Relaxed structures from a DFT study of these cases:
- an O vacancy with added 2 H near the interface of Al2O3 on GaN(0001)
- an O vacancy near the interface of Al2O3 on GaN(0001)

They can include metastable forms and reference structures, such as a clean host or a free molecule. Learned potentials proposed many of the starting structures, and made any amorphous part.

A periodic cell (Al52Ga75H6N75O78, charge +4), relaxed in r2SCAN:
286
Lattice="11.4785 0 0 -0.4415 11.47 0 -0.3313 -0.3754 23.6772" pbc="T T T"
N 7.855 5.505 0.047
N 0.79 10.089 0.039
N 8.732 2.467 0.109
N 2.52 4.015 0.055
N 10.94 4.796 0.137
N 6.53 0.179 0.225
N 0.327 1.696 0.186
N 4.743 6.271 0.167
N 6.958 8.56 0.155
N 3.894 9.365 0.191
N 1.676 7.067 0.253
N 10.036 7.84 0.301
N 9.151 10.898 0.291
Ga 5.148 1.491 0.66
Ga 2.15 2.208 0.678
Ga 7.344 3.748 0.668
Ga 4.298 4.476 0.735
Ga 2.535 10.634 0.735
Ga 8.289 0.742 0.838
Ga 10.465 3.016 0.762
Ga 1.22 5.248 0.789
Ga 9.565 6.017 0.807
Ga 6.544 6.76 0.767
Ga 3.471 7.576 0.814
Ga 0.334 8.363 0.831
Ga 5.658 9.836 0.813
Ga 10.964 11.345 0.79
Ga 8.676 9.095 0.883
N 5.179 1.449 2.657
N 2.106 2.211 2.659
N 10.496 2.98 2.718
N 7.39 3.737 2.674
N 4.3 4.496 2.704
N 1.225 5.27 2.74
N 6.524 6.793 2.731
N 2.534 10.627 2.707
N 10.952 11.382 2.739
N 8.28 0.703 2.77
N 9.607 6.024 2.761
N 3.431 7.564 2.756
N 0.35 8.334 2.772
N 8.718 9.097 2.811
N 5.644 9.861 2.754
Ga 3.427 0.943 3.328
Ga 0.353 1.706 3.349
Ga 5.638 3.219 3.325
Ga 6.504 0.19 3.358
Ga 8.725 2.49 3.367
Ga 2.547 3.977 3.353
Ga 10.941 4.752 3.381
Ga 7.838 5.502 3.361
Ga 4.762 6.272 3.355
Ga 1.67 7.045 3.395
Ga 10.057 7.808 3.394
Ga 6.952 8.572 3.4
Ga 3.869 9.358 3.361
Ga 0.792 10.114 3.398
Ga 9.175 10.892 3.384
N 6.509 0.189 5.306
N 3.415 0.95 5.287
N 0.34 1.71 5.308
N 8.732 2.481 5.323
N 5.634 3.235 5.287
N 2.534 3.991 5.313
N 10.937 4.757 5.336
N 7.841 5.525 5.312
N 4.755 6.293 5.31
N 6.955 8.593 5.342
N 3.863 9.36 5.312
N 0.775 10.111 5.347
N 9.171 10.892 5.331
N 1.657 7.048 5.35
N 10.056 7.814 5.352
Ga 5.175 1.459 5.938
Ga 4.302 4.509 5.933
Ga 3.429 7.575 5.946
Ga 2.544 10.643 5.948
Ga 11.371 -0.063 5.965
Ga 8.273 0.695 5.956
Ga 2.094 2.215 5.972
Ga 10.497 2.978 5.98
Ga 7.392 3.749 5.952
Ga 1.215 5.262 5.986
Ga 9.6 6.025 5.966
Ga 6.521 6.805 5.957
Ga 0.336 8.329 5.991
Ga 8.727 9.108 5.962
Ga 5.625 9.882 5.956
N -0.099 -0.068 7.913
N 8.282 0.678 7.904
N 5.171 1.457 7.878
N 2.089 2.213 7.933
N 10.508 2.972 7.94
N 7.401 3.748 7.898
N 4.301 4.518 7.878
N 9.6 6.013 7.92
N 6.539 6.822 7.901
N 3.432 7.577 7.898
N 8.744 9.107 7.911
N 5.625 9.89 7.9
N 2.545 10.643 7.89
N 1.21 5.256 7.959
N 0.343 8.319 7.977
Ga 8.727 2.458 8.535
Ga 5.628 3.232 8.503
Ga 4.774 6.3 8.503
Ga 1.703 7.027 8.54
Ga 10.015 7.788 8.532
Ga 6.964 8.626 8.526
Ga 3.863 9.37 8.534
Ga 0.794 10.151 8.523
Ga 6.506 0.21 8.555
Ga 3.425 0.942 8.566
Ga 0.336 1.684 8.616
Ga 2.565 3.984 8.569
Ga 10.909 4.754 8.607
Ga 7.833 5.525 8.571
Ga 9.181 10.893 8.569
N 5.617 3.246 10.423
N 4.78 6.326 10.426
N 6.477 0.262 10.498
N 3.391 0.933 10.51
N 8.724 2.457 10.464
N 2.585 3.996 10.538
N 7.81 5.536 10.535
N 10.032 7.762 10.525
N 6.979 8.683 10.459
N 3.846 9.384 10.469
N 0.8 10.111 10.495
N 9.206 10.896 10.513
N 0.327 1.645 10.6
N 10.888 4.753 10.594
N 1.7 7.031 10.587
Ga 0.333 8.318 10.76
Ga 10.45 2.922 11.134
Ga 7.372 3.714 11.051
Ga 4.381 4.554 11.073
Ga 1.218 5.223 11.12
Ga 6.513 6.883 11.092
Ga 3.508 7.61 11.108
Ga 8.751 9.141 11.106
Ga 5.618 9.947 11.082
Ga 8.262 0.686 11.183
Ga 5.126 1.52 11.166
Ga 2.107 2.207 11.174
Ga 2.546 10.63 11.185
Ga -0.098 -0.168 11.282
Ga 9.531 6.006 11.287
H 8.331 0.587 12.714
O 7.282 3.278 12.85
O 4.883 4.745 12.898
O 6.614 7.427 12.85
O 3.936 7.535 12.896
O 9.113 8.985 12.94
O 5.307 10.066 12.89
O 4.709 1.892 12.952
O 1.791 2.335 13.012
O 1.122 4.982 12.963
O 10.348 2.902 13.063
O 9.086 6.169 13.141
O -0.286 10.689 13.084
O 2.511 10.792 13.055
H 0.969 7.508 13.398
Al 8.164 7.693 13.697
Al 5.599 3.24 13.755
Al 0.46 3.42 13.78
Al 5.323 8.476 13.835
Al 8.677 2.868 13.884
Al 4.263 6.086 13.861
H 1.037 7.965 14.024
Al 4.107 10.97 13.966
Al 10.369 9.436 14.21
Al 1.119 11.15 14.27
Al 2.894 2.335 14.443
Al 1.096 5.897 14.475
O 8.617 1.327 14.786
O -0.365 4.931 14.847
O 2.795 5.969 14.81
Al 9.362 5.705 14.903
O 6.999 8.698 14.862
O 5.525 0.507 15.045
O 4.156 3.489 14.987
O 4.237 9.468 14.988
O 3.057 0.658 15.15
O 8.888 4.026 15.144
O 5.185 6.935 15.058
O 9.717 7.691 15.067
O 0.65 9.561 15.142
O 0.406 0.741 15.221
O 6.645 2.983 15.233
O 1.415 3.077 15.312
O 9.37 10.358 15.349
Al 10.119 0.613 15.441
Al 6.998 1.207 15.647
O 7.597 6.01 15.684
Al 7.881 9.721 16.022
Al 6.544 7.372 16.151
Al 7.441 4.253 16.275
O 0.903 6.39 16.289
Al 4.492 0.851 16.53
Al 2.651 6.491 16.499
O 7.182 11.151 16.64
Al 0.682 2.008 16.672
Al 4.342 3.911 16.713
Al -0.142 5.014 16.65
Al 4.086 9.197 16.683
O 10.337 1.614 16.842
O 2.591 8.223 16.814
O 9.833 5.876 16.943
Al 1.001 9.147 16.856
Al 9.616 7.642 16.986
O 7.981 8.313 17.091
O 6.109 1.512 17.254
O 3.758 2.348 17.286
O 5.91 4.541 17.339
O 5.329 8.072 17.361
O 10.829 8.849 17.426
O 3.242 5.168 17.466
O 3.978 10.775 17.488
O 0.196 3.608 17.558
O 8.527 3.89 17.752
O 1.519 1.383 18.141
Al 9.487 2.483 18.085
Al 7.077 0.435 18.152
O 1.559 9.866 18.445
Al 9.051 5.406 18.711
O 8.471 1.208 18.795
Al 3.295 2.317 18.994
O 9.675 7.244 18.998
Al 5.072 7.693 19.085
Al 10.263 9.305 19.105
Al 1.528 -0.025 19.217
Al 5.878 4.655 19.174
O 1.618 6.645 19.314
O 8.678 10.134 19.347
O 5.886 10.819 19.302
O -0.637 11.024 19.273
Al 0.313 3.485 19.418
O 2.147 3.663 19.45
O 10.696 4.982 19.433
Al 2.921 5.322 19.382
O 4.641 6.028 19.429
O 3.729 8.814 19.417
Al 4.08 10.656 19.396
O 10.551 2.221 19.5
O 3.39 0.605 19.631
Al 1.926 8.448 19.629
Al 9.865 0.506 19.687
O 4.811 3.28 19.656
O 7.516 5.223 19.698
Al -0.227 6.682 19.837
O 6.503 8.115 19.941
Al 7.111 9.712 19.88
O 0.105 8.512 20.074
O 1.569 -0.293 21.135
O 6.722 2.076 21.344
O 0.504 3.636 21.327
O 3.008 5.197 21.301
O 3.96 10.612 21.342
O 9.332 0.639 21.419
Al 5.235 2.944 21.535
O 5.79 4.772 21.542
O 2.026 8.616 21.459
O 3.413 2.298 21.559
O 8.944 3.868 21.581
Al 7.584 5.139 21.635
O 10.77 6.327 21.567
O 7.244 9.769 21.649
Al 3.158 0.463 21.667
O 8.009 6.923 21.733
O 4.829 7.652 21.744
O 10.024 9.265 21.749
Al 2.226 3.66 21.815
Al 0.468 9.581 21.76
Al 8.34 2.138 21.888
Al 10.584 4.529 21.931
Al 6.627 8.08 21.882
Al 4.47 5.909 21.971
Al 3.646 8.993 22.007
Al 9.612 7.535 22.149
Al 8.768 10.486 22.145
H -0.033 1.299 22.841
H 6.233 -0.224 22.88
H 1.347 6.721 22.909
N 3.083 0.516 23.65
N 5.258 2.87 23.652

A periodic cell (Al52Ga75H6N75O78), relaxed in r2SCAN:
286
Lattice="11.4785 0 0 -0.4415 11.47 0 -0.3313 -0.3754 23.6772" pbc="T T T"
N 7.859 5.49 0.037
N 0.795 10.078 0.033
N 8.737 2.447 0.1
N 2.521 3.997 0.069
N 10.945 4.78 0.138
N 6.533 0.164 0.226
N 0.33 1.683 0.186
N 4.748 6.255 0.167
N 6.963 8.547 0.153
N 3.904 9.352 0.199
N 1.679 7.053 0.251
N 10.043 7.825 0.293
N 9.156 10.88 0.284
Ga 5.153 1.477 0.672
Ga 2.153 2.188 0.697
Ga 7.349 3.73 0.67
Ga 4.305 4.459 0.748
Ga 2.542 10.618 0.747
Ga 8.294 0.724 0.843
Ga 10.466 3 0.773
Ga 1.222 5.234 0.802
Ga 9.567 6 0.812
Ga 6.551 6.743 0.777
Ga 3.476 7.56 0.821
Ga 0.339 8.35 0.837
Ga 5.667 9.822 0.831
Ga 10.966 11.332 0.796
Ga 8.681 9.077 0.888
N 5.165 1.447 2.656
N 2.093 2.208 2.665
N 10.481 2.977 2.719
N 7.374 3.732 2.667
N 4.286 4.493 2.708
N 1.21 5.267 2.739
N 6.508 6.789 2.732
N 2.522 10.625 2.706
N 10.936 11.38 2.734
N 8.267 0.697 2.767
N 9.59 6.019 2.756
N 3.416 7.562 2.753
N 0.335 8.333 2.767
N 8.703 9.093 2.806
N 5.629 9.858 2.761
Ga 3.41 0.942 3.338
Ga 5.617 3.221 3.331
Ga 6.486 0.191 3.361
Ga 0.334 1.705 3.354
Ga 8.703 2.49 3.365
Ga 2.528 3.983 3.362
Ga 10.924 4.755 3.386
Ga 7.817 5.501 3.362
Ga 4.738 6.275 3.363
Ga 1.652 7.046 3.396
Ga 10.038 7.807 3.393
Ga 6.934 8.571 3.405
Ga 3.847 9.357 3.371
Ga 0.775 10.116 3.399
Ga 9.157 10.89 3.389
N 6.479 0.194 5.306
N 3.389 0.951 5.294
N 0.314 1.712 5.307
N 8.703 2.485 5.318
N 5.605 3.238 5.289
N 2.504 4.003 5.319
N 10.913 4.766 5.335
N 7.81 5.527 5.31
N 4.716 6.3 5.314
N 1.627 7.053 5.338
N 10.026 7.819 5.337
N 6.925 8.596 5.343
N 3.827 9.361 5.318
N 0.748 10.117 5.336
N 9.144 10.896 5.331
Ga 5.15 1.461 5.942
Ga 4.276 4.512 5.936
Ga 6.486 6.803 5.948
Ga 11.352 -0.067 5.969
Ga 8.247 0.696 5.951
Ga 2.071 2.221 5.967
Ga 10.471 2.984 5.969
Ga 7.366 3.749 5.95
Ga 1.189 5.281 6.003
Ga 9.574 6.033 5.963
Ga 3.386 7.576 5.967
Ga 0.31 8.332 5.987
Ga 8.704 9.105 5.962
Ga 5.591 9.883 5.951
Ga 2.509 10.641 5.964
N 11.346 -0.06 7.913
N 8.232 0.696 7.901
N 5.128 1.472 7.886
N 2.055 2.235 7.925
N 10.466 2.988 7.925
N 7.358 3.756 7.897
N 4.263 4.529 7.883
N 9.557 6.032 7.907
N 6.476 6.825 7.889
N 3.356 7.588 7.916
N 0.293 8.339 7.929
N 8.699 9.116 7.904
N 5.569 9.905 7.894
N 2.489 10.651 7.905
N 1.17 5.298 7.975
Ga 8.689 2.475 8.527
Ga 5.582 3.249 8.508
Ga 7.788 5.546 8.546
Ga 4.701 6.322 8.506
Ga 6.907 8.632 8.486
Ga 3.804 9.376 8.54
Ga 9.139 10.909 8.54
Ga 6.455 0.221 8.551
Ga 3.375 0.953 8.561
Ga 0.298 1.707 8.582
Ga 2.515 4.015 8.563
Ga 10.866 4.778 8.589
Ga 1.598 7.099 8.647
Ga 10.011 7.812 8.564
Ga 0.732 10.117 8.585
N 5.576 3.262 10.442
N 4.697 6.345 10.433
N 6.877 8.681 10.413
N 6.42 0.272 10.507
N 3.352 0.957 10.515
N 8.691 2.477 10.464
N 2.539 4.021 10.533
N 7.741 5.544 10.505
N 9.956 7.784 10.482
N 3.783 9.385 10.481
N 0.731 10.12 10.511
N 9.151 10.922 10.488
N 0.289 1.711 10.562
N 10.837 4.781 10.574
N 1.577 7.108 10.642
Ga 7.343 3.734 11.041
Ga 8.664 9.125 10.971
Ga 10.423 2.969 11.123
Ga 4.331 4.575 11.078
Ga 1.168 5.286 11.093
Ga 6.44 6.886 11.056
Ga 3.387 7.609 11.136
Ga 5.552 9.942 11.059
Ga 2.464 10.634 11.145
Ga -0.115 -0.1 11.186
Ga 8.221 0.694 11.159
Ga 5.074 1.538 11.171
Ga 2.064 2.237 11.152
Ga 9.479 6.057 11.213
Ga 0.161 8.398 11.474
H 8.254 0.636 12.692
O 6.529 7.362 12.836
O 8.791 9.064 12.837
O 7.304 3.313 12.861
O 4.837 4.748 12.917
O 1.154 4.94 12.925
O 3.843 7.487 12.938
O 5.279 10.007 12.881
O 4.678 1.959 12.989
O 1.806 2.289 13.022
O 2.52 10.815 13.034
O 10.39 2.935 13.069
O 9.01 6.121 13.077
O -0.342 11.046 13.09
Al 8.102 7.644 13.638
Al 10.347 9.47 13.6
Al 5.645 3.28 13.76
Al 0.517 3.459 13.796
Al 5.273 8.408 13.812
Al 8.724 2.853 13.871
Al 4.159 6.041 13.922
Al 4.114 10.925 13.955
H 0.85 7.596 14.078
Al 1.631 -0.155 14.216
Al 1.052 6.08 14.291
Al 3.003 2.366 14.381
O 8.713 1.285 14.739
H 1.557 8.988 14.698
Al 9.349 5.689 14.837
O 6.962 8.634 14.849
O -0.302 5.015 14.866
O 2.699 5.854 14.9
O 5.611 0.422 15.002
O 4.226 3.521 15.026
O 9.563 7.541 15.017
O 4.199 9.424 14.977
O 3.166 0.704 15.107
O 8.946 3.999 15.15
O 5.131 6.902 15.082
O 9.511 10.222 15.116
O 6.712 2.918 15.224
O 1.131 9.695 15.226
O 0.512 0.652 15.347
O 1.457 3.025 15.317
Al 10.209 0.491 15.377
Al 7.089 1.134 15.585
O 7.531 5.913 15.697
Al 8.015 9.633 15.879
Al 6.549 7.328 16.131
Al 7.482 4.19 16.295
Al 4.571 0.806 16.492
Al 2.567 6.383 16.57
O 7.357 11.081 16.552
Al 0.709 1.96 16.667
Al -0.159 5.006 16.661
O 0.849 6.399 16.682
Al 4.123 9.13 16.67
O 10.358 1.491 16.816
Al 4.384 3.876 16.754
Al 9.662 7.606 16.877
O 2.661 8.13 16.872
Al 1.093 9.059 16.941
O 9.783 5.836 16.982
O 8.042 8.298 17.053
O 6.203 1.393 17.203
O 3.845 2.285 17.299
O 5.954 4.452 17.388
O 5.387 8.049 17.374
O 10.864 8.846 17.353
O 0.109 3.535 17.538
O 3.286 5.105 17.517
O 4.011 10.724 17.462
O 8.561 3.817 17.768
Al 9.57 2.431 18.046
Al 7.197 0.319 18.074
O 1.563 1.366 18.161
O 1.618 9.821 18.486
Al 9.08 5.378 18.691
O 8.528 1.154 18.764
Al 3.294 2.269 18.98
O 9.739 7.261 19.021
Al 5.107 7.657 19.085
Al 10.279 9.219 19.072
Al 1.555 -0.063 19.224
Al 5.91 4.615 19.212
O 5.94 10.761 19.247
O 8.709 10.089 19.337
O -0.605 10.962 19.25
Al 0.324 3.458 19.414
O 2.148 3.628 19.424
O 10.727 4.962 19.428
Al 2.967 5.265 19.41
O 4.678 5.999 19.446
O 1.69 6.608 19.419
O 3.777 8.786 19.436
Al 4.125 10.626 19.374
O 10.596 2.165 19.502
O 3.427 0.562 19.624
Al 9.901 0.454 19.673
O 4.803 3.26 19.677
O 7.557 5.203 19.699
Al 1.981 8.406 19.677
Al -0.179 6.654 19.838
O 6.535 8.068 19.949
Al 7.148 9.658 19.87
O 0.153 8.488 20.074
O 1.588 -0.31 21.131
O 6.739 2.067 21.331
O 0.523 3.618 21.327
O 3.055 5.127 21.314
O 4 10.594 21.341
O 9.347 0.606 21.403
O 5.82 4.753 21.525
O 2.059 8.616 21.486
O 3.411 2.261 21.557
Al 5.244 2.918 21.558
O 8.969 3.841 21.577
O 10.793 6.301 21.566
O 7.264 9.743 21.636
Al 3.179 0.433 21.68
Al 7.613 5.118 21.655
O 8.033 6.904 21.732
O 4.847 7.628 21.747
O 10.043 9.243 21.737
Al 0.484 9.565 21.767
Al 8.355 2.112 21.89
Al 2.237 3.622 21.853
Al 10.604 4.506 21.947
Al 6.646 8.056 21.9
Al 4.495 5.882 21.987
Al 3.681 8.982 22.031
Al 9.636 7.513 22.148
Al 8.784 10.461 22.147
H -0.028 1.289 22.842
H 6.233 -0.243 22.882
H 1.347 6.705 22.908
N 3.087 0.498 23.649
N 5.257 2.856 23.641

A periodic cell (Al52Ga75H6N75O78), relaxed in r2SCAN:
286
Lattice="11.4785 0 0 -0.4415 11.47 0 -0.3313 -0.3754 23.6772" pbc="T T T"
N 7.856 5.485 0.039
N 0.798 10.073 0.024
N 8.74 2.445 0.104
N 2.527 3.998 0.08
N 10.949 4.779 0.121
N 6.961 8.541 0.146
N 6.538 0.163 0.22
N 0.336 1.68 0.181
N 4.744 6.255 0.157
N 1.681 7.054 0.247
N 3.902 9.352 0.183
N 10.04 7.822 0.298
N 9.154 10.872 0.29
Ga 5.157 1.474 0.671
Ga 2.158 2.186 0.697
Ga 7.353 3.725 0.675
Ga 2.545 10.617 0.741
Ga 8.298 0.722 0.846
Ga 10.473 3.002 0.766
Ga 4.311 4.463 0.753
Ga 1.22 5.237 0.799
Ga 9.573 5.994 0.808
Ga 6.547 6.741 0.774
Ga 3.478 7.562 0.818
Ga 0.34 8.349 0.834
Ga 5.667 9.82 0.819
Ga 10.97 11.329 0.79
Ga 8.679 9.07 0.893
N 5.179 1.451 2.653
N 2.108 2.212 2.662
N 10.497 2.981 2.713
N 7.388 3.736 2.668
N 4.301 4.499 2.709
N 1.222 5.272 2.735
N 6.521 6.792 2.728
N 3.431 7.567 2.749
N 2.536 10.63 2.699
N 10.952 11.383 2.728
N 8.281 0.7 2.767
N 9.605 6.021 2.751
N 0.349 8.338 2.763
N 8.716 9.095 2.807
N 5.642 9.861 2.751
Ga 3.426 0.946 3.335
Ga 5.632 3.225 3.331
Ga 6.5 0.193 3.359
Ga 0.349 1.709 3.351
Ga 8.721 2.494 3.362
Ga 2.541 3.988 3.358
Ga 10.938 4.759 3.386
Ga 7.833 5.507 3.36
Ga 4.753 6.281 3.364
Ga 1.667 7.052 3.394
Ga 10.054 7.809 3.391
Ga 6.947 8.575 3.404
Ga 3.862 9.363 3.366
Ga 0.791 10.121 3.397
Ga 9.174 10.893 3.386
N 6.505 0.202 5.303
N 3.414 0.962 5.288
N 0.34 1.723 5.304
N 8.731 2.494 5.314
N 5.629 3.248 5.287
N 2.528 4.013 5.313
N 10.938 4.775 5.333
N 7.839 5.539 5.307
N 4.743 6.311 5.314
N 1.653 7.063 5.335
N 10.055 7.827 5.333
N 6.954 8.606 5.34
N 3.855 9.372 5.311
N 0.775 10.128 5.334
N 9.174 10.904 5.326
Ga 8.277 0.705 5.943
Ga 5.175 1.47 5.939
Ga 7.393 3.76 5.942
Ga 4.298 4.521 5.933
Ga 6.516 6.814 5.948
Ga 5.619 9.89 5.949
Ga 11.381 -0.056 5.971
Ga 2.098 2.233 5.967
Ga 10.499 2.994 5.97
Ga 1.216 5.29 6.001
Ga 9.604 6.045 5.966
Ga 3.412 7.589 5.963
Ga 0.338 8.343 5.988
Ga 8.738 9.114 5.958
Ga 2.538 10.654 5.961
N -0.091 -0.041 7.915
N 8.275 0.709 7.891
N 5.163 1.484 7.882
N 2.093 2.255 7.923
N 10.502 3.005 7.926
N 7.394 3.774 7.885
N 4.29 4.543 7.878
N 9.598 6.051 7.912
N 6.521 6.842 7.891
N 3.394 7.608 7.91
N 0.335 8.355 7.929
N 8.752 9.131 7.9
N 5.613 9.912 7.891
N 2.531 10.671 7.899
N 1.204 5.309 7.971
Ga 6.498 0.233 8.534
Ga 8.722 2.492 8.515
Ga 5.618 3.266 8.494
Ga 7.832 5.557 8.542
Ga 4.738 6.337 8.487
Ga 6.966 8.652 8.485
Ga 3.843 9.396 8.538
Ga 9.181 10.923 8.539
Ga 3.407 0.972 8.568
Ga 0.342 1.728 8.587
Ga 2.544 4.032 8.576
Ga 10.905 4.795 8.594
Ga 1.638 7.108 8.643
Ga 10.059 7.829 8.58
Ga 0.779 10.135 8.585
N 8.72 2.502 10.448
N 5.618 3.284 10.419
N 4.747 6.36 10.41
N 6.972 8.709 10.414
N 6.48 0.277 10.481
N 3.391 0.989 10.521
N 7.796 5.56 10.508
N 10.031 7.804 10.506
N 3.835 9.415 10.483
N 0.793 10.151 10.502
N 9.204 10.948 10.49
N 0.343 1.748 10.566
N 2.568 4.047 10.553
N 10.876 4.801 10.584
N 1.637 7.112 10.625
Ga 7.372 3.753 11.045
Ga 6.489 6.908 11.002
Ga 8.768 9.157 11.016
Ga 5.618 9.951 11.032
Ga 8.269 0.718 11.136
Ga 5.142 1.545 11.143
Ga 10.45 2.984 11.105
Ga 4.369 4.589 11.056
Ga 1.203 5.313 11.136
Ga 3.437 7.628 11.106
Ga -0.057 -0.067 11.169
Ga 2.114 2.267 11.202
Ga 9.529 6.083 11.215
Ga 2.512 10.671 11.172
Ga 0.273 8.426 11.504
H 8.308 0.717 12.675
O 6.572 7.402 12.774
O 4.84 1.866 12.941
O 7.31 3.354 12.871
O 4.827 4.731 12.902
O 3.904 7.497 12.895
O 9.032 9.055 12.899
O 5.379 9.993 12.864
O 10.351 2.916 13.047
O 1.085 4.989 12.974
O -0.271 11.135 13.035
O 1.819 2.392 13.082
O 9.023 6.175 13.127
O 2.586 10.892 13.07
Al 8.119 7.708 13.544
Al 5.612 3.25 13.738
Al 10.63 9.582 13.714
Al 8.699 2.786 13.839
Al 0.439 3.477 13.796
Al 5.309 8.381 13.779
Al 4.155 6.045 13.881
Al 4.2 10.887 13.89
H 0.333 7.467 14.22
Al 1.64 -0.151 14.27
Al 0.959 6.038 14.427
Al 2.824 2.453 14.573
O 8.644 1.252 14.761
O 11.027 4.926 14.841
Al 9.231 5.572 14.844
O 2.684 5.985 14.835
H 10.629 7.421 14.818
O 7.07 8.58 14.828
O 4.273 9.401 14.95
O 5.523 0.416 15.031
O 4.15 3.557 15.013
O 5.194 6.867 15.015
O 0.759 9.777 15.13
O 0.417 0.849 15.21
O 3.024 0.797 15.243
O 6.606 2.895 15.245
O 8.875 3.886 15.177
O 9.69 7.406 15.207
O 9.521 10.221 15.151
Al 10.159 0.492 15.378
O 1.349 3.168 15.413
Al 7.017 1.109 15.597
O 7.559 5.86 15.724
Al 8.05 9.606 15.916
Al 6.563 7.293 16.111
Al 7.43 4.118 16.325
Al 4.495 0.81 16.503
O 0.832 6.23 16.506
Al 2.542 6.422 16.533
Al -0.216 4.872 16.619
Al 4.075 9.119 16.635
O 7.294 11.026 16.555
Al 0.628 1.934 16.685
Al 4.367 3.906 16.744
O 2.555 8.175 16.793
Al 1.003 9.191 16.778
O 10.318 1.351 16.896
O 9.78 5.72 17.098
Al 9.644 7.493 17.136
O 8.033 8.23 17.057
O 6.161 1.368 17.221
O 3.827 2.327 17.31
O 5.339 8.007 17.326
O 5.93 4.464 17.404
O 10.849 8.786 17.397
O 3.969 10.71 17.445
O 3.276 5.155 17.486
O -0.051 3.452 17.591
O 8.495 3.722 17.803
Al 7.166 0.292 18.075
Al 9.56 2.375 18.074
O 1.521 1.365 18.151
O 1.562 9.846 18.426
Al 9.058 5.233 18.744
O 8.487 1.115 18.796
Al 3.3 2.29 18.996
O 9.72 7.224 19.038
Al 5.083 7.647 19.053
Al 10.303 9.256 19.089
Al 1.543 -0.058 19.214
Al 5.883 4.611 19.233
O 5.914 10.722 19.238
O 8.701 10.059 19.329
Al 4.098 10.614 19.348
O -0.62 10.972 19.285
O 2.118 3.639 19.377
Al 2.927 5.279 19.386
O 1.641 6.608 19.355
O 3.742 8.774 19.378
Al 0.299 3.404 19.454
O 10.695 4.908 19.537
O 4.648 5.994 19.45
O 3.413 0.568 19.604
O 10.552 2.13 19.563
Al 1.94 8.423 19.604
Al 9.864 0.427 19.7
O 4.792 3.252 19.691
O 7.535 5.167 19.722
Al -0.198 6.639 19.854
O 6.513 8.044 19.924
Al 7.135 9.633 19.859
O 0.136 8.483 20.076
O 1.589 -0.319 21.125
O 6.73 2.062 21.342
O 0.531 3.576 21.347
O 3.02 5.132 21.299
O 3.983 10.582 21.313
O 9.316 0.58 21.423
O 2.054 8.603 21.44
O 3.396 2.26 21.548
O 5.799 4.751 21.529
Al 5.238 2.913 21.572
O 8.957 3.833 21.586
O 10.802 6.313 21.586
O 7.253 9.719 21.624
Al 3.173 0.427 21.672
Al 7.598 5.105 21.678
O 8.027 6.893 21.726
O 4.834 7.627 21.734
O 10.033 9.236 21.738
Al 0.487 9.554 21.758
Al 8.347 2.101 21.896
Al 2.235 3.621 21.877
Al 10.603 4.502 21.918
Al 6.634 8.039 21.892
Al 4.47 5.883 21.972
Al 3.664 8.975 22.013
Al 9.627 7.509 22.156
Al 8.766 10.439 22.158
H -0.018 1.289 22.837
H 6.24 -0.238 22.876
H 1.346 6.706 22.905
N 3.092 0.497 23.641
N 5.256 2.856 23.643
